* InSb2Te (P4/mmm, #123): r²SCAN+rVV10 incompressibility 57 GPa
* elemental bismuth-IV: r²SCAN+rVV10 density 10.9 g/cm3; vs lab value: Bi (A7, R-3m): density = 9.79 g/cm³ (298 K)
* Ba-Au-Bi compound Ba2Au3Bi (Fmmm, #69): r²SCAN heat of formation -0.8 eV/atom
* RbAcPdO3 (rubidium actinium palladium oxide) (C2/m, #12): r²SCAN rubidium electric field gradient (V_zz) -4.33 ×10²¹ V/m², quadrupole asymmetry parameter for rubidium 0.22, magnitude of C_Q(Rb) 14.0 MHz, highest NQR transition frequency for Rb 7.05 MHz, actinium electric field gradient (V_zz) 13.0 ×10²¹ V/m², quadrupole asymmetry parameter for actinium 0.51
* GeO8P2Pb (C2/m, #12): r²SCAN density-of-states mass of conduction electrons 0.64 m₀, effective conduction band density of states (300 K) 1.3e+19 cm⁻³, E_CB2 − E_CB1 0.51 eV, effective mass of holes 1.9 m₀, hole density-of-states effective mass 2.6 m₀, valence-band effective DOS at 300 K 1.1e+20 cm⁻³
* ordered Hf0.5Ti0.5Cr2 (F-43m, #216): r²SCAN heat of formation 0.1 eV/atom
* CaRhPtGe2 (calcium rhodium platinum germanide) (I-4m2, #119): r²SCAN average net Bader charge per Ca atom 1.43 e, average net Bader charge per Rh atom -0.50 e, average net Bader charge per Pt atom -0.95 e, average net Bader charge per Ge atom 0.01 e
* Ca-La-Mg-In compound CaLaMgIn (F-43m, #216): r²SCAN imaginary part of the interband dielectric function at 3 eV 5.9, imaginary part of the interband dielectric function at 5 eV 4.2
* half-Heusler BiRhZr: HSE06 calculated lowest direct bandgap 1.73 eV, calculated band-gap energy (incl. SOC) 1.26 eV, calculated minimum direct band gap with spin-orbit coupling 1.70 eV
* NaSrSmCl6 (sodium strontium samarium chloride) (P-31c, #163): r²SCAN+rVV10 (remark: 4f levels left out) calculated lowest direct bandgap 5.58 eV
* Ca2NiCu4Ga3 (P-4m2): r²SCAN average Bader volume of Ca 13.5 Å^3, average Bader volume of Ni 16.3 Å^3, average Bader volume of Cu 17.1 Å^3, average Bader volume of Ga 18.7 Å^3
* RbRe3Br10 (C2/m): r²SCAN+rVV10 hole mass along an axis tilted 4° from [10−1] 7.2 m₀, effective mass of holes in the b direction 17 m₀, hole mass along an axis tilted 24° from [101] 23 m₀